Simulation summary

trigonal intermetallic W2Co8NiGa (space group P3m1) by GGA-PBEsol => density of states within about 0.4 eV of the Fermi energy 1.365 states/eV per atom, spin polarization near the Fermi level -8.71 %, highest spin magnetic moment among all atomic sites 1.282 Bohr magnetons
trigonal TiCrMo2C2N2 (space group P-3m1) by r²SCAN => density of states within about 0.4 eV of the Fermi energy 0.366 states/eV per atom, spin polarization near the Fermi level -4.69 %, highest spin magnetic moment among all atomic sites 0.586 Bohr magnetons
trigonal intermetallic Au3Ag4Pd2In3 (space group P3m1) by HSE => density of states within about 0.4 eV of the Fermi energy 0.279 states/eV per atom
orthorhombic Mn6C2O (space group Cmmm) by r²SCAN => density of states within about 0.4 eV of the Fermi energy 0.470 states/eV per atom, spin polarization near the Fermi level -8.28 %, highest spin magnetic moment among all atomic sites 3.409 Bohr magnetons, energy relative to the ordered P42/mnm structure -20.55 meV/atom
orthorhombic intermetallic FePtPd3Ir3 (space group Pmm2), 120° spin spiral by GGA-PBEsol => density of states within about 0.4 eV of the Fermi energy 1.145 states/eV per atom, highest spin magnetic moment among all atomic sites 2.851 Bohr magnetons, total energy with respect to the ferromagnetically initialised state -34.45 meV per Fe atom
monoclinic intermetallic Ir6Cu3AlIn2 (space group C2/m), in the unit cell of Ag6Cu3AlIn2 by r²SCAN => density of states within about 0.4 eV of the Fermi energy 1.019 states/eV per atom
monoclinic intermetallic La8Cu2Ag (space group C2/m), in the unit cell of La8Au2Ag by GGA-PBEsol => density of states within about 0.4 eV of the Fermi energy 1.139 states/eV per atom
orthorhombic intermetallic Ti5Ni3Pd3Al (space group Imm2), external pressure of 12 GPa by r²SCAN => density of states within about 0.4 eV of the Fermi energy 0.981 states/eV per atom
cubic intermetallic Au12Zn3Cu (space group Im-3m), +2.4% isotropic strain within the (001) plane by GGA-PBEsol (remark: doubtful: the k-mesh, or the interpolation on it, may be too coarse) => density of states within about 0.4 eV of the Fermi energy 0.320 states/eV per atom
Ti3TaCo4Al4 (space group Pmm2), -0.5% biaxial strain in the (001) plane by r²SCAN => density of states within about 0.4 eV of the Fermi energy 0.909 states/eV per atom, energy difference ΔE with respect to the unstrained lattice 0.432 meV/atom, average in-plane stress (σxx + σyy)/2 (tensile > 0) -1.100 GPa
trigonal TaW3S5Te3 (space group P3m1), (0001) biaxial strain, ε∥ = -2.25%, ε⊥ = 0 by HSE06+D3(BJ) => density of states within about 0.4 eV of the Fermi energy 0.170 states/eV per atom
tetragonal phosphorus(V) iodide (space group P4/nmm), external pressure of 8 GPa by r2SCAN+D3(BJ) (remark: doubtful) => density of states within about 0.4 eV of the Fermi energy 0.489 states/eV per atom
TaPtSi (space group Pnma), +1.5% biaxial strain in the (001) plane by r2SCAN+D3(BJ)-ATM+SOC => density of states within about 0.4 eV of the Fermi energy 0.473 states/eV per atom, energy difference ΔE with respect to the unstrained lattice 7.508 meV/atom, average in-plane stress (σxx + σyy)/2 (tensile > 0) 5.325 GPa
HfZr4Se5Te5 (space group P3m1), +3% uniaxial strain along [1-100], other dimensions held by rev-vdW-DF2 => density of states within about 0.4 eV of the Fermi energy 0.291 states/eV per atom, energy difference ΔE with respect to the unstrained lattice 6.069 meV/atom, longitudinal stress in uniaxial tension (+) or compression (−) 2.351 GPa
trigonal intermetallic Ni3AgCu4In4 (space group P3m1) by AM05 => density of states within about 0.4 eV of the Fermi energy 0.459 states/eV per atom
trigonal tantalum tin telluride (TaSn3Te8) (space group P-3m1) by OFR2 => density of states within about 0.4 eV of the Fermi energy 0.508 states/eV per atom
CrPt6Cu (space group I4/mmm) by BEEF-vdW => density of states within about 0.4 eV of the Fermi energy 1.063 states/eV per atom, spin polarization near the Fermi level 16.38 %, highest spin magnetic moment among all atomic sites 2.538 Bohr magnetons
monoclinic technetium palladium oxide (TcPdO4) (space group P21/c), -1.5% isotropic strain within the (001) plane by DFT-LDA => density of states within about 0.4 eV of the Fermi energy 0.522 states/eV per atom
hexagonal intermetallic Fe2Mo (space group P63/mmc), +1.5% isotropic strain within the (11-20) plane by WC (remark: doubtful) => density of states within about 0.4 eV of the Fermi energy 1.164 states/eV per atom, spin polarization near the Fermi level 11.27 %, highest spin magnetic moment among all atomic sites 1.164 Bohr magnetons
trigonal In5AlN4P2 (space group P3m1), ε_[11-20] = +2%, uniaxial by AM05 => density of states within about 0.4 eV of the Fermi energy 0.089 states/eV per atom
Nb2VMn3 (space group P63/mmc), spins 120° order by r²SCAN (remark: doubtful) => density of states within about 0.4 eV of the Fermi energy 1.129 states/eV per atom, highest spin magnetic moment among all atomic sites 2.524 Bohr magnetons, E − E(FM start) 80.85 meV per Mn atom
cubic cesium lead chromium chloride (Cs2PbCrCl6) (space group Fm-3m), ferromagnetic configuration by rMS-RPBEl => density of states within about 0.4 eV of the Fermi energy 0.200 states/eV per atom, spin polarization near the Fermi level 100 %, highest spin magnetic moment among all atomic sites 3.655 Bohr magnetons
monoclinic Sc4SiGe3 (space group Cm), atomic ordering with Imm2 symmetry by r²SCAN => density of states within about 0.4 eV of the Fermi energy 0.478 states/eV per atom, energy relative to the ordered Cm structure -0.564 meV/atom
MnW5 (space group Cmmm), spins ferromagnetic by r²SCAN => density of states within about 0.4 eV of the Fermi energy 0.601 states/eV per atom, spin polarization near the Fermi level 35.63 %, highest spin magnetic moment among all atomic sites 2.688 Bohr magnetons
orthorhombic cobalt gallium oxide (CoGa2O6) (space group Pnnm), in the unit cell of IrGa2O6 by r²SCAN => density of states within about 0.4 eV of the Fermi energy 0.365 states/eV per atom, spin polarization near the Fermi level -98.81 %, highest spin magnetic moment among all atomic sites 0.925 Bohr magnetons
tetragonal intermetallic Sc4PtAuAg6 (space group I4mm) by r2SCAN+rVV10+SOC => density of states within about 0.4 eV of the Fermi energy 0.394 states/eV per atom
monoclinic niobium manganese selenide (Nb2MnSe4) (space group C2/m), ferromagnetic (110) planes stacked antiferromagnetically by HLE17 => density of states within about 0.4 eV of the Fermi energy 0.388 states/eV per atom, highest spin magnetic moment among all atomic sites 4.312 Bohr magnetons
rhombohedral intermetallic TiW2Mo4Al (space group R3m), ε_[0001] = +1%, uniaxial by r²SCAN => density of states within about 0.4 eV of the Fermi energy 0.808 states/eV per atom, energy difference ΔE with respect to the unstrained lattice 1.154 meV/atom, longitudinal stress in uniaxial tension (+) or compression (−) 2.560 GPa
Ba3Sr2CaPd3Ag3 (space group C2), -2% biaxial strain in the (100) plane by r²SCAN => density of states within about 0.4 eV of the Fermi energy 0.487 states/eV per atom, energy difference ΔE with respect to the unstrained lattice 5.016 meV/atom, average in-plane stress (σxx + σyy)/2 (tensile > 0) -1.352 GPa
CuSbAs (space group P213), at 1 GPa by TPSS => density of states within about 0.4 eV of the Fermi energy 0.426 states/eV per atom
C4N5S3 (space group P-1), at 1 GPa by rVV10 => density of states within about 0.4 eV of the Fermi energy 0.174 states/eV per atom
Ti4NbW3Cu4 (space group P-1) by HSE => density of states within about 0.4 eV of the Fermi energy 0.505 states/eV per atom